{"compound": "an antiparallel bilayer of PtS2 on GaS in AbbA BaC stacking", "system": "sites lettered from the bottom, anions in capitals, strained to a common lattice", "method": "r2SCAN+rVV10", "remark": "not checked against measurements", "valence band maximum relative to the vacuum above (at 0.23 of the way from Γ to K) [eV]": -6.311, "share of the valence band maximum on layer 1 from the bottom [%]": 54, "share of the valence band maximum on layer 2 from the bottom [%]": 46, "conduction band minimum relative to the vacuum above (at 0.46 of the way from Γ to M) [eV]": -4.651, "share of the conduction band minimum on layer 1 from the bottom [%]": 3, "share of the conduction band minimum on layer 2 from the bottom [%]": 97}
{"compound": "gaseous TaF4(NHtBu)", "system": "name: (tert-butylamido)tetrafluorotantalum", "method": "B2GP-PLYP-D3(BJ)//ωB97X-D3(BJ)", "remark": "not checked against measurements; the ion is at best metastable", "adiabatic ionization energy [eV]": 9.15}
{"compound": "isolated neutral Be–Fe diatomic system", "system": "lowest-energy electronic solution found, head-on encounter, energy as E_CM", "method": "scalar-relativistic Hartree-Fock", "remark": "not checked against measurements", "distance of closest approach (at 3 eV) [Å]": 1.673, "distance of closest approach (at 10 eV) [Å]": 1.230, "distance of closest approach (at 30 eV) [Å]": 0.913, "distance of closest approach (at 100 eV) [Å]": 0.665, "distance of closest approach (at 300 eV) [Å]": 0.4647, "distance of closest approach (at 1000 eV) [Å]": 0.289}
{"compound": "clean (010)-oriented NiSi surface (Pnma convention, b shorter than a and c)", "system": "C atom (in C2H5Zn; bonded to 2 H, C and Zn, and to Ni of the surface) of reacted ZnEt2 (split into C2H5Zn (on Ni and Si) and C2H5 (on Si)), adsorption density 0.44 nm⁻²", "method": "r2SCAN+rVV10", "remark": "the thin slab distorts; the surface is metastable, as it has a lower form; other products may be lower", "shortest bond length C-H [Å]": 1.10, "longest bond length C-H [Å]": 1.11, "bond length C-C [Å]": 1.52, "bond length C-Zn [Å]": 2.06, "bond length C-Ni (to the surface) [Å]": 2.32, "height above the adsorbate-free surface's top heavy atom [Å]": 2.4}
{"compound": "PCl3 on the bare TiN(100) surface", "system": "coverage 0.86 per nm², reacted: split into PCl2 (on Ti) and Cl (on Ti), 1 P-Cl bond opened", "method": "r2SCAN+rVV10", "remark": "this method missed its lab check", "reactive adsorption energy from the gas (negative if exothermic) [eV]": -3.44}
{"compound": "surface reaction Al(CH3CH(CH2)CH3)2(ads) + TaBr5(ads) → Al(CH3CH(CH2)CH3)2Br(ads) + TaBr4(ads) on Al-terminated Al3Ta(110)", "method": "harmonic transition-state theory on optB88-vdW//rev-vdW-DF2", "remark": "the same calculation in rev-vdW-DF2 missed its lab check on barriers", "log10 of the backward rate constant in s⁻¹ (300 °C, per site at unit coverages)": 1.1}
{"compound": "Si–O bond cleavage in Si(OSiH3)(OH)2-OH (a cluster model of SiO2) by HF in aqueous solution", "system": "3 extra explicit H2O, [etchant] = 1 M, associative pathway", "method": "LC-ωPBE-D3(BJ)/SMD//B3LYP-D4", "remark": "this method missed its lab check", "Gibbs energy of the reactant complex relative to the separated reactants (25 °C) [kJ/mol]": 17.6, "Gibbs energy of the first transition state relative to the separated reactants (Si-F forms and 2 H transfers, 25 °C) [kJ/mol]": 56.9, "Gibbs energy of the first intermediate relative to the separated reactants (adduct, 25 °C) [kJ/mol]": 44.7, "Gibbs energy of the second transition state relative to the separated reactants (H transfer, 25 °C) [kJ/mol]": 47.7, "Gibbs energy of the second intermediate relative to the separated reactants (adduct, 25 °C) [kJ/mol]": 20.1, "Gibbs energy of the third intermediate relative to the separated reactants (adduct, 25 °C) [kJ/mol]": 22.0}
{"compound": "bare monoclinic HfO2(001)", "system": "ordered monolayer of the alcohol C8H18O (R-OH → RO* + H*, R = octyl, H* on a surface anion)", "method": "rev-vdW-DF2", "remark": "not checked against measurements; a small difference, which magnifies errors", "reaction energy per added molecule (on going from 2.53 to 3.79 per nm², negative if favourable) [eV]": -2.5}
{"compound": "post-reactive complex for MoCl5 + Si(OSiH3)3 → MoCl4 + SiCl(OSiH3)3 (gas phase)", "system": "triplet; second reactant: a molecular model of an E′ centre, which is a threefold Si with an unpaired electron; surface modeled: silica", "method": "r2SCAN-D4//ωB97X-D3(BJ)", "remark": "not checked against measurements", "enthalpy at 298 K relative to the separated reactants [kJ/mol]": -308.6}
{"compound": "gaseous BF2(NHMe2)", "system": "name: (dimethylamine)difluoroboron", "method": "ωB97M-V//ωB97X-D3(BJ)", "remark": "not checked against measurements", "adiabatic electron affinity (the anion is in loosely held pieces) [eV]": 0.59}
{"compound": "gas-phase reaction LaCp3 + NH3 → LaCp2(NH2) + CpH", "method": "transition-state theory on ωB97M(2)//PBE0-D3(BJ)", "remark": "not checked against measurements; the saddle lies below the separated products; the barrier from the reactants' complex may be much higher", "log10 of the rate per molecule in s⁻¹ under 100 Pa of the co-reactant (200 °C)": -7.5, "log10 of the rate per molecule in s⁻¹ under 100 Pa of the co-reactant (300 °C)": -5.6, "log10 of the rate per molecule in s⁻¹ under 100 Pa of the co-reactant (400 °C)": -4.3}
{"compound": "dissociation of gaseous H2NCH2CH2NH2⁺ into isomerized NH2CH2CH2NH⁺ and atomic H", "system": "parent molecule: ethylenediamine", "method": "ωB97M-V//ωB97X-D3(BJ)", "remark": "not checked against measurements", "dissociation energy at 0 K [eV]": 1.16}
{"compound": "hexagonal titanium", "space_group": "P63/mmc, hexagonal", "system": "O_i center, lowest-energy site, O coordinated by 6 Ti, relative to gas-phase O2", "method": "r2SCAN meta-GGA", "remark": "this method missed its lab check on heats of solution", "solution energy (without zero-point energy) [eV]": -6.05, "solution energy (with zero-point energy) [eV]": -6.02}
{"compound": "propane adsorbed on α-cristobalite SiO2(101) with 4.9 single silanols per nm²", "system": "molecular adsorption, coverage 0.61 nm⁻²", "method": "ωB97M-V//r2SCAN+rVV10", "remark": "the same calculation in r2SCAN+rVV10 missed its lab check", "adsorption energy (negative if bound) [eV]": -0.34}
{"compound": "single Ru atom on suspended monolayer h-BN with a B monovacancy, 6% biaxial tension applied", "method": "RPBE on r2SCAN+rVV10 geometries", "remark": "the same calculation in r2SCAN+rVV10 missed its lab check", "binding energy (at its deepest site, against the free atom, positive if bound) [eV]": 8.33, "energy relative to the free atom (at the transition state for passing through) [eV]": -7.54, "energy relative to an adatom on the pristine sheet (at its deepest site) [eV]": -7.40, "energy relative to an adatom on the pristine sheet (at the transition state for passing through) [eV]": -6.61}
{"compound": "gaseous AsH2⁺", "system": "singlet, cation of: arsenic dihydride", "method": "ωB97X-D3(BJ)", "Hirshfeld charge on the As atom [e]": 0.85, "Hirshfeld charge on each H atom [e]": 0.07}
{"compound": "zinc-blende GaAs", "space_group": "F-43m", "system": "vacancy on As's site, charge +3", "method": "GGA-PBEsol", "remark": "a lower structure may have been missed; this charge state may not be the stable one", "distance from the vacant site to Ga (the 4 nearest Ga) [Å]": 2.99}
{"compound": "all-amorphous La2O3-on-HfO2 stack", "system": "model's 18 Hf atoms bonded to six O in the amorphous HfO2 in a stack", "method": "PBEsol on HSE06 geometries", "remark": "atoms' shifts narrowly missed their lab check; one small model of the interface; the frozen core made Hf's shifts 21% too large in test molecules", "mean initial-state Hf 4f binding-energy shift (relative to the mean line inside the amorphous HfO2) [eV]": -0.18, "lowest initial-state Hf 4f binding-energy shift (relative to the mean line inside the amorphous HfO2) [eV]": -0.78, "highest initial-state Hf 4f binding-energy shift (relative to the mean line inside the amorphous HfO2) [eV]": 0.38}
{"compound": "overall reaction MoF5 (g) + 5 SiH(CH3)3 (g) → Mo (s) + 5 SiF(CH3)3 (g) + 5/2 H2 (g)", "method": "ωB97M(2) with measured sublimation enthalpies", "remark": "the same calculation in ωB97M-V missed its lab check", "reaction enthalpy at 298 K [eV]": -7.63}
{"compound": "bare (110) face of tungsten", "system": "reaction Hf(OtBu)4 → C16H35HfO4* + H* (by C-H scission; Hf(OtBu)4 = tetrakis(tert-butoxo)hafnium) at a full inhibitor layer of acetylacetone (enol) (bound by Hacac → C5H7O2* + ½ H2; 2.7 per nm²), less one molecule per cell,, A = 1.48 nm² per cell", "method": "rev-vdW-DF2//r2SCAN+rVV10", "remark": "not checked against measurements", "transition-state energy (relative to the separated reactants) [eV]": -0.19, "shift of the transition-state energy by the inhibitor (inhibited less uninhibited surface, each at its best site) [eV]": 2.03, "reaction energy (from the separated reactants to the adsorbed products) [eV]": -0.92}
{"compound": "amorphous Al2O3 with 7.2 OH per nm²", "system": "reaction O-H* + AlMe2(OiPr) → O-AlMe2* + iPrOH (AlMe2(OiPr) = isopropoxodimethylaluminium) at a full inhibitor layer of (dimethylamino)trimethylsilane (bound by SiMe3(NMe2) + H* → SiC3H9* + C2H7N; 2.7 per nm²), 1.11 nm² cell", "method": "rev-vdW-DF2//r2SCAN+rVV10", "remark": "not checked against measurements; one patch of a glass that a learned potential made; the slab has a lower form", "reaction energy (from the separated reactants to the adsorbed products) [eV]": -0.96, "reaction energy (from the separated reactants to the separated products) [eV]": -0.18}
{"compound": "OAc⁺ (isomerized) + Ir + 2e⁻ channel in electron-impact ionization of gas-phase Ir(OAc)", "method": "r2SCAN-D4//ωB97X-D3(BJ)", "remark": "not checked against measurements; a ground state's spin is unsure", "thermochemical threshold energy at 0 K [eV]": 11.00}
{"compound": "monoclinic IGZO", "space_group": "P2/m, monoclinic", "system": "N_O center, Ga and Zn ordered in rows, charge +1, spin 1, on the O site with 2 Ga and 2 Zn at a mean 1.99 Å, about Cs symmetry, nucleus: Ga with 4 O at 1.84 to 1.88 Å, 2.67 Å from the atom with the most spin", "method": "HSE06 hybrid DFT", "remark": "this charge is never the stable one", "quadrupole coupling eQVzz/h of ⁶⁹Ga [MHz]": -8.16, "field-gradient asymmetry η": 0.54, "net spin on the atom (in its Voronoi cell) [electrons]": -0.001, "net s spin on the atom (in its PAW sphere) [electrons]": -0.003, "net p spin on the atom (in its PAW sphere) [electrons]": -0.005, "net d spin on the atom (in its PAW sphere) [electrons]": 0.002}
{"compound": "c-silicon", "system": "Au_Si–Sb_Si center, μ_tot(q = +1) = 1 μB, μ_tot(q = 0) = 2 μB", "method": "HSE06 hybrid DFT", "remark": "the spin is unsure; such energies were too low in their lab check", "vertical emission energy if radiative (electron capture at charge +1) [eV]": 0.72, "vertical photoionization energy (electron release from charge 0) [eV]": 0.96, "vertical emission energy if radiative (hole capture at charge 0) [eV]": 0.18, "vertical photoionization energy (hole release from charge +1) [eV]": 0.41}